Computed values

A neutral Al-on-Ni antisite (site 1 of 2) in Ni2CuAl3 in P2_1/m, monoclinic (24-atom simulation cell, with respect to the elemental phases) was studied in PBEsol, where its formation energy equals 2.20 eV. The neutral Sr self-interstitial in SrScSb in P4/nmm, tetragonal (24-atom simulation cell, with respect to the elemental phases) was studied in MS-B86bl (remark: doubtful: it includes the strain energy of another functional's geometry), where its formation energy equals 3.58 eV. Within HSE06, a neutral Pt vacancy (site 3 of 3) in RhPt5In2 in Pbam, orthorhombic (32-atom simulation cell, with respect to the elemental phases) (remark: doubtful: it includes the strain energy of another functional's geometry) is found to have a formation energy of 1.53 eV. Within r2SCAN, a neutral P vacancy in BiP in P2/m, monoclinic (32-atom cell, Bi-rich growth conditions) is found to have a formation energy of 1.50 eV. Within r2SCAN+SOC, the neutral As self-interstitial in ordered GaAs0.25Sb0.75 in P-4m2, tetragonal (32-atom simulation cell, with respect to the elemental phases) (remark: doubtful: it includes the strain energy of another functional's geometry) is found to have a formation energy of 2.85 eV. The neutral Ge self-interstitial in Sc4InGeC2 in P-6m2, hexagonal (32-atom simulation cell, with respect to the elemental phases) was studied in PBEsol, where its formation energy equals 1.16 eV. A neutral Se vacancy (site 1 of 2) in Y6GeP2Se3 in P-1, triclinic (36-atom simulation cell, with respect to the elemental phases) was studied in SOGGA (remark: doubtful: it includes the strain energy of another functional's geometry), where its formation energy equals 4.31 eV. A neutral Y vacancy (next to 2 Ni and 5 Pt) in Y3Pt2Ni in P21/m (24-atom cell, from the pure elements) was studied in r2SCAN, where its formation energy equals 3.77 eV. Within PBEsol, a neutral Pd vacancy (site 4 of 5) in ZrPd14Bi in P4/mmm, tetragonal (32-atom simulation cell, with respect to the elemental phases) is found to have a formation energy of 0.99 eV. Within r2SCAN, a neutral Cu vacancy (site 3 of 5) in NiCu5 in Amm2, orthorhombic (36-atom cell, Ni-rich growth conditions) is found to have a formation energy of 1.11 eV. Within PET-OMat-S (machine-learned potential), a neutral In-on-Al antisite (next to 4 As) in In2Al3PAs4 in I-4m2 (30-atom cell, from the pure elements) is found to have a formation energy of 0.56 eV. Within PBEsol, a neutral Fe vacancy in ordered LaFeGe0.5Si0.5 in P4mm, tetragonal (24-atom simulation cell, with respect to the elemental phases) is found to have a formation energy of 1.12 eV. A neutral Ge vacancy in YCoGe in P4/nmm, tetragonal (24-atom simulation cell, with respect to the elemental phases) was studied in HSE06 (remark: doubtful: it includes the strain energy of another functional's geometry), where its formation energy equals 3.62 eV. A neutral Se-on-S antisite (site 5 of 5) in ordered HfTaS2.5Se1.5 in P3m1, trigonal (36-atom simulation cell, with respect to the elemental phases) was studied in GAM (remark: doubtful: it includes the strain energy of another functional's geometry), where its formation energy equals 0.37 eV. A neutral As vacancy (site 1 of 5) in Ga4B2As5Sb in P3m1, trigonal (36-atom simulation cell, with respect to the elemental phases) was studied in PBEsol, where its formation energy equals 3.54 eV. A neutral O vacancy (site 1 of 2) in Ca3TaO6 in R-3, rhombohedral (40-atom simulation cell, with respect to the elemental phases) was studied in MACE-MPA-0 (machine-learned potential), where its formation energy equals -1.23 eV. Within PBEsol, the neutral C self-interstitial in TiVCSi in Pmm2, orthorhombic (32-atom simulation cell, with respect to the elemental phases) is found to have a formation energy of 0.06 eV. Within HSE06, a neutral Ru vacancy in CaRu2Zn2B in P4/mmm, tetragonal (24-atom simulation cell, with respect to the elemental phases) (remark: doubtful: it includes the strain energy of another functional's geometry) is found to have a formation energy of 2.21 eV. A neutral Zn vacancy (site 2 of 3) in ordered Mg0.375Cd0.25Zn0.375S in Pm, monoclinic (32-atom simulation cell, with respect to the elemental phases) was studied in r2SCAN (remark: doubtful: the cell, or its vacuum, may be too small for this result), where its formation energy equals 3.90 eV. A neutral Ni-on-Ti antisite in Ti2WNi in P4/mmm (32-atom cell, from the pure elements) was studied in HSE06 (remark: doubtful: it includes the strain energy of another functional's geometry), where its formation energy equals 1.15 eV. A neutral Te vacancy (site 3 of 4) in Cd5HgTe6 in R3, rhombohedral (24-atom simulation cell, with respect to the elemental phases) was studied in r2SCAN+rVV10 (remark: doubtful: it includes the strain energy of another functional's geometry), where its formation energy equals 2.41 eV. Within r2SCAN, a neutral Ca-on-Ba antisite in BaCaCuBiO5 in P4mm (36-atom cell, from the pure elements) is found to have a formation energy of 0.31 eV. Within r2SCAN+rVV10, a neutral Sn-on-Pb antisite in Pb2CdSn2S5 in C2/m (30-atom cell, from the pure elements) is found to have a formation energy of 0.48 eV. A neutral Ca interstitial in Ca2ZnSn in P4/mmm (32-atom cell, from the pure elements) was studied in MACE-MPA-0 (machine-learned potential) (remark: doubtful), where its formation energy equals 1.12 eV. A neutral S interstitial in CoS2O6F2 in P-3 (33-atom cell, from the pure elements) was studied in r2SCAN (remark: doubtful: it includes the strain energy of another functional's geometry), where its formation energy equals 2.28 eV. A neutral Ni vacancy (next to 8 Mg and 6 Ni) in Mg3ScNi4 in P4/mmm, tetragonal (32-atom simulation cell, with respect to the elemental phases) was studied in MS-B86bl (remark: doubtful: it includes the strain energy of another functional's geometry), where its formation energy equals 0.50 eV. Within PET-OMat-S (machine-learned potential), a neutral W vacancy (next to 5 S and 1 Se) in ordered WVS3.5Se0.5 in Cm, monoclinic (24-atom simulation cell, with respect to the elemental phases) (remark: doubtful: it includes the strain energy of another functional's geometry) is found to have a formation energy of 5.93 eV. A neutral La vacancy in KLaFe2O6 in P4/mmm, tetragonal (40-atom simulation cell, with respect to the elemental phases) was studied in PBEsol, where its formation energy equals 11.32 eV. A neutral Nb-on-Ta antisite (14-fold site) in ordered Ta1.5Nb0.5Mo in P4/mmm, tetragonal (24-atom simulation cell, with respect to the elemental phases) was studied in PBEsol, where its formation energy equals 0.05 eV. A neutral Bi vacancy (next to 3 Ca and 4 Zn) in Ca2Zn2Bi3 in P-1, triclinic (28-atom simulation cell, with respect to the elemental phases) was studied in r2SCAN, where its formation energy equals 1.75 eV. Within MS0, a neutral P vacancy in CsZn4P2As in P4/mmm, tetragonal (32-atom simulation cell, with respect to the elemental phases) (remark: doubtful: it includes the strain energy of another functional's geometry) is found to have a formation energy of 2.06 eV. A neutral Cu vacancy (site 4 of 5) in LaCu10In in Pmmm (24-atom cell, from the pure elements) was studied in r2SCAN, where its formation energy equals 0.54 eV.